formula & symmetry & case & functional & remark & result & lab value \\
\hline
HfO2 & P42/nmc & under -3% of biaxial strain in the (001) plane & DFT (PBE) & - & lattice constant a 3.481 Å; lattice constant c 5.339 Å & - \\
WC-type niobium mononitride & P-6m2, #187 & (11-20) surface, 4.4 Å slab & PW91 & doubtful: it includes the strain energy of another functional's geometry & surface energy 3.05 J/m2 & - \\
Cd$_2$ZnHgSSe$_3$ & Pm, #6 & - & MACE-MPA-0 (machine-learned potential) & - & transverse speed of sound in a polycrystal 1.635 km/s; elastic Debye temperature 181.0 K & - \\
orthorhombic NiGe & Pnma & - & r2SCAN+rVV10 & - & density of states within about 0.2 eV of the Fermi level 0.305 states/eV per atom & - \\
YTh$_3$P$_7$Cl & P1, #1 & dopants on nearby sites & DFT (r2SCAN) & - & shortest distance between the two Cl atoms 3.097 Å & - \\
molybdic oxide-II & P2$_1$/m, #11 & 2D form, 2 monolayers & DFT-LDA & - & ionization potential 8.56 eV & MoO3 (Pnma): ionisation energy 9.5 eV \\
B2 CoFe & Pm-3m, #221 & (110) surface, 9.9 Å slab & DFT (PBEsol) & - & density of states within about 0.2 eV of the Fermi level 0.649 states/eV per atom; spin polarisation near the Fermi level -53.94 %; largest spin moment on one atom 2.834 μB & - \\
CrNbO$_4$ (chromium niobate) & I-4m2, #119 & (100) surface, 5.8 Å slab & DFT (PBEsol) & - & mean distance to the nearest neighbour 1.886 Å; distance between the film's outermost nuclei 4.442 Å; shortest distance between two atoms 1.812 Å & - \\
ordered Sc$_{0.8}$In$_{0.2}$N & R-3m, #166 & neutral N-site vacancy (V$_{\mathrm{N}}$) (site 1 of 3), supercell size: 30 atoms, reference: pure elements & DFT (PBEsol) & - & formation energy 3.64 eV & - \\
SeS (selenium monosulfide) & P4/mmm, #123 & (001) surface, 13.7 Å slab & DFT-LDA & - & density of states within about 0.2 eV of the Fermi level 0.420 states/eV per atom & - \\
TiSiO$_4$ (titanium orthosilicate) & Cmmm, #65 & (010) surface, 9.5 Å slab & rigid-ion Morse (force field) & - & surface energy 1.78 J/m2 & - \\
Cl$_{6}$Cs$_{2}$Ir(111) surface & #225 & 11.7 Å slab & PET-OMat-S (machine-learned potential) & - & surface energy 0.05 J/m2 & - \\
ordered TaSi$_{0.5}$Ge$_{0.5}$ & Imm2, #44 & Bi-on-Si substitution (Bi$_{\mathrm{Si}}$), 1 out of 8 & DFT (PBE) & - & lattice constant a 3.238 Å; lattice constant b 8.125 Å; lattice constant c 5.164 Å; mean distance from the doped site to its 12 nearest neighbours 2.991 Å; change in volume per atom 2.371 % & - \\
ordered Sn$_{1.5}$Ge$_{1.5}$N$_4$ & Pm, #6 & neutral Ge-site vacancy (V$_{\mathrm{Ge}}$) (site 2 of 3), 28-atom supercell & DFT (PBEsol) & - & mean outward shift of the defect site's first shell of neighbours 0.293 Å; largest shift of a host atom 1.236 Å & - \\
Ti$_2$Nb$_2$Co$_3$Ru & Fmmm, #69 & - & MACE-MPA-0 (machine-learned potential) & doubtful: it relaxed to a cell whose proportions differ from the given one's by over 8% & volume 14.2 Å³/atom & - \\
HfWO4 & I-4m2 & (100) surface, 6.0 Å film & vdW-DF-cx & - & density of states within about 0.2 eV of the Fermi level 0.422 states/eV per atom & - \\